{"formula": "titanium nitride (TiN)", "sg": "Fm-3m, no. 225", "case": "silicon diffusion by exchange with a vacancy, occupying the Ti lattice site, associated with a missing Ti atom", "xc": "HSE06 on r2SCAN geometries", "remark": "not checked against measurements; a hybrid on so coarse a k-mesh is unreliable in a metal; activation energies built on it missed their lab check", "migration barrier in all three dimensions [eV]": 3.57}
{"formula": "beta-silicon nitride", "sg": "P63/m, no. 176", "case": "germanium on the silicon site, -2 charge state, Ge relaxes to an interstitial-like position next to the vacated site", "xc": "DFT (r2SCAN)", "distance of the germanium atom from its nominal lattice position [Å]": 1.63}
{"formula": "bare amorphous HfO2", "case": "reaction Hf(OCH3)* + CH3OH(g) → Hf(OCH3)2* + H* (on O) at a top Hf atom (originally bonded to 5 O), 1.19 nm² cell", "xc": "HSE06-D3(BJ)//r2SCAN+rVV10", "remark": "not checked against measurements; a state may be metastable; one patch of a glass that a learned potential made", "reaction energy of the ligand's uptake [eV]": -1.52}
{"formula": "N2 adsorbed on Ir(111)-(2×2)-O with 0.25 ML O in fcc hollows", "case": "non-dissociative adsorption, θ = 0.98 nm⁻²", "xc": "vdW-DF2", "min. d(N–Ir), adsorbate N to surface Ir [Å]": 2.02}
{"formula": "isolated neutral Cu–Kr atom pair", "case": "pair energy minus the sum of the isolated-atom energies, lowest state found", "xc": "scalar-relativistic Hartree-Fock", "remark": "not checked against measurements", "potential energy of interaction with the atoms 0.25 Å apart [eV]": 10613.0, "potential energy of interaction with the atoms 0.3 Å apart [eV]": 6971.6, "potential energy of interaction with the atoms 0.35 Å apart [eV]": 4608.1, "potential energy of interaction with the atoms 0.4 Å apart [eV]": 3187.3, "potential energy of interaction with the atoms 0.45 Å apart [eV]": 2297.1, "potential energy of interaction with the atoms 0.5 Å apart [eV]": 1676.1}
{"formula": "gaseous IrCp(CO)(OH2)", "case": "name: aqua(carbonyl)(cyclopentadienyl)iridium", "xc": "ωB97M-V//ωB97X-D3(BJ)", "Ir-centred 5d character of the orbital holding the additional electron in the fragmented anion [%]": 52, "C-centred 2p character of the orbital holding the additional electron in the fragmented anion [%]": 37, "O-centred 2p character of the orbital holding the additional electron in the fragmented anion [%]": 8, "RMS radius of the excess-electron orbital in the fragmented anion [Å]": 1.9}
{"formula": "clean Si0.5Ge0.5(001)-2×1", "case": "band of the symmetric Ge-H stretch of GeH3 bonded to Si (one mode per cell) at the reacting site after the step GeH4(g) → GeH3* + H* (at the two atoms of one dimer (bare Si and bare Si)), in-plane cell area of 2.5 nm²", "xc": "r2SCAN+rVV10", "remark": "the product may have lower forms", "bond length averaged over the stretching bonds [Å]": 1.532, "longitudinal Cartesian force constant between the bonded atoms [eV/Å²]": 15.5}
{"formula": "aluminum (Al)", "sg": "Fm-3m, no. 225", "case": "cleavage fracture on a (111) plane decorated with Os_Al substitutional defects, 3.63 Os atoms/nm² (1 per 4 primitive surface cells), charge-neutral supercell, cleaved between atomic layers 2.30 Å apart", "xc": "DFT (r2SCAN)", "remark": "not checked against measurements", "relaxed W_sep (total for the two surfaces) [J m-2]": 2.17}
{"formula": "surface dissociation step CNH* + * → CN* + H* on Hf/N-terminated HfN(100)", "xc": "r2SCAN+rVV10//rev-vdW-DF2", "remark": "the same calculation in rev-vdW-DF2 missed its lab check; the program warned about an electronic state", "activation energy from the adsorbed reactant [eV]": 0.87}
{"formula": "the gas-phase reaction Ti(OEt)4 + HF → TiF(OEt)3 + EtOH", "xc": "transition-state theory on PBE0-D3(BJ)", "remark": "not checked against measurements; the reactants first form a complex; the barrier from the reactants' complex may be much higher", "lg(k′/s⁻¹) at 200 °C and 100 Pa coreactant partial pressure, pseudo-first-order": 4.8, "lg(k′/s⁻¹) at 300 °C and 100 Pa coreactant partial pressure, pseudo-first-order": 4.4, "lg(k′/s⁻¹) at 400 °C and 100 Pa coreactant partial pressure, pseudo-first-order": 4.0}
{"formula": "gas-phase reaction MoH2Cp2 + B(OH)(OSiH3)2 → MoH(OB(OSiH3)2)Cp2 + H2", "case": "second reactant: a molecular model of boron's hydroxyl; surface modeled: silica", "xc": "PW6B95-D3(BJ)//ωB97X-D3(BJ)", "remark": "not checked against measurements", "H(products) − H(reactants) at 298 K [kJ/mol]": 1.5}
{"formula": "rhodium (Rh)", "sg": "Fm-3m, no. 225", "case": "open [11-2] step on the (111) surface, one atomic layer in height, derived from (132) without reconstruction, steps separated by terraces of width 5.3 Å", "xc": "RPBE on rescaled PBEsol geometries", "remark": "such dipoles came out smaller than the few measured ones", "step-edge dipole p_step per unit cell along the step (positive if the work function drops) [D]": 0.320}
{"formula": "a-SiO2 (4.1 OH/nm²)", "case": "reaction WF6 → WF5* + F* at a full inhibitor layer of (dimethylamino)trimethylsilane (bound by SiMe3(NMe2) + H* → SiC3H9* + C2H7N; 2.8 per nm²), less one molecule per cell,, A = 1.45 nm² per cell", "xc": "optB88-vdW//r2SCAN+rVV10", "remark": "not checked against measurements; an unconfirmed saddle; one patch of a glass that a learned potential made; the slab has a lower form", "transition-state energy referenced to the reactants at infinite separation [eV]": 0.25, "activation barrier from the adsorbed state [eV]": 0.76, "change in transition-state energy on inhibition, inhibited minus uninhibited, most favourable site on each surface [eV]": -0.14}
{"formula": "amorphous In-Ga-Zn oxide (In:Ga:Zn = 1:3:6)", "case": "In atom (neighbours O at 2.15, 2.18, 2.18, 2.18, 2.27 and 2.42 Å; nearest metal Zn at 3.14 Å; 2.69 Å from the defect) at interstitial H (charge +1; as a hydroxyl; nearest metals Zn at 2.5 Å, Zn at 2.7 Å, In at 2.7 Å, Zn at 2.7 Å and Ga at 2.8 Å)", "xc": "DFT (r2SCAN)", "remark": "not checked against measurements; a learned potential made the glass; includes a lasting rearrangement of the glass; without the cell's charged background, about 0.2 eV higher per unit of positive charge; with the core hole its sign may differ", "initial-state indium 1s core-electron binding energy minus its mean value in the film without defects [eV]": 0.67, "initial-state indium 1s core-electron binding energy minus that of the same atom without the defect [eV]": 0.45}
{"formula": "gaseous NbH", "case": "name: niobium monohydride", "xc": "B2GP-PLYP-D3(BJ)//ωB97X-D3(BJ)", "remark": "not checked against measurements; spin-contaminated", "EA (vertical) [eV]": 0.60}
{"formula": "pristine bixbyite Y2O3(111) surface", "case": "reaction Y* + H(Me2amd)(g) → Y(Me2amd)* + H* (on O) (Me2amd = N,N'-dimethylacetamidinate) at a top Y atom (originally bonded to 5 O), surface area of 1.94 nm² per cell", "xc": "ωB97M-V//r2SCAN+rVV10", "remark": "not checked against measurements; a state may be metastable", "reaction energy of the ligand's uptake [eV]": -2.24}
{"formula": "a-InZnO (In:Zn = 1:1)", "case": "O atom (of a hydroxyl; neighbours Zn at 1.96 Å (which has 4 O), Zn at 2.03 Å (5 O), Zn at 2.07 Å (5 O); H at 1.017 Å; 1.02 Å from the defect) at interstitial H (charge +1; as a hydroxyl; nearest metals Zn at 2.2 Å, Zn at 2.4 Å, Zn at 2.5 Å, In at 2.6 Å and In at 2.7 Å)", "xc": "r2SCAN with half a core hole", "remark": "such values missed their lab check; a learned potential made the glass; includes a lasting rearrangement of the glass", "chemical shift of the O K absorption edge onset vs. the same atom with the defect absent [eV]": 2.36, "shift in the center of gravity of the O K-edge absorption relative to the same atom without the defect [eV]": 1.41}
{"formula": "zb-GaN:Si with Si on 18.8% of cation sites and compensating cation vacancies on 6.25%", "case": "fully relaxed, single Ga36Si9N48 SQS", "xc": "DFT (PBEsol)", "remark": "not checked against measurements", "ΔE vs. wurtzite (B4) [meV per formula unit]": 30.6}
{"formula": "amorphous In-Zn oxide (In:Zn = 1:3)", "case": "In atom (bonded to 6 O at 2.19 to 2.30 Å), defect-free, quenched sample 4", "xc": "LAK on r2SCAN geometries", "remark": "such values missed their lab check, which had only other elements; a learned potential made the glass", "indium-115 quadrupolar coupling C_Q [MHz]": 130}
{"formula": "Ba-doped tetragonal (P42/nmc) HfO2 with Ba on 3.12% of cation sites and compensating vacancies on 1.56% of O sites", "case": "fully relaxed, single Hf31BaO63 SQS", "xc": "r2SCAN+rVV10", "remark": "the tetragonal cell is distorted, and is tetragonal only on average", "mean Bader charge on Ba atoms [e]": 1.54, "mean Bader charge on Hf atoms [e]": 2.73, "mean Bader charge on O atoms [e]": -1.37}
{"formula": "gas-phase reaction Se(NMe2)2 + NH3 → Se(NH2)(NMe2) + HNMe2", "xc": "transition-state theory on PBE0-D3(BJ)//ωB97M-V", "remark": "not checked against measurements; the barrier from the reactants' complex may be much higher", "lg(k′/s⁻¹) at 200 °C and 100 Pa coreactant partial pressure, pseudo-first-order": -12.3, "lg(k′/s⁻¹) at 300 °C and 100 Pa coreactant partial pressure, pseudo-first-order": -9.7, "lg(k′/s⁻¹) at 400 °C and 100 Pa coreactant partial pressure, pseudo-first-order": -8.0}
{"formula": "the aqueous cleavage of the Si-O bond of Si(OH)2-O in the ring Si(OH)2O(SiH2O)2 (a cluster model of strained SiO2) by OH⁻", "case": "3 further explicit waters, etchant at 1 mol/L, associative path", "xc": "LC-ωPBE-D3(BJ)/SMD//B3LYP-D4", "remark": "this method missed its lab check; the change with temperature is unreliable", "log10 of the pseudo-first-order Eyring rate constant per bond in s⁻¹ at 80 °C and 1 mol/L etchant": 4.4}
{"formula": "amorphous InGaZnO4 cooled from the melt at 3 K/ps", "case": "Zn atom (with a share of the trapped electrons; neighbours O at 1.97, 1.98 and 1.99 Å; nearest metal In at 2.58 Å; 1.99 Å from the defect) at an O vacancy (charge 0; the missing O was bonded to 1 In, 1 Ga and 1 Zn; nearest metals In at 1.7 Å, Zn at 2.0 Å, Ga at 2.1 Å, Zn at 2.8 Å and Ga at 3.1 Å)", "xc": "LAK ΔSCF on r2SCAN geometries", "remark": "not checked against measurements; a learned potential made the glass; it may ionize in a larger cell", "XPS chemical shift ΔE_b of the Zn 2p level relative to its mean in the defect-free film [eV]": -0.40}
{"formula": "free-standing Janus MoSSe ML (2H) containing Se at one S site", "xc": "r2SCAN+rVV10", "remark": "not checked against measurements", "charge-neutral formation energy, solid Se and α-S references [eV]": 0.31}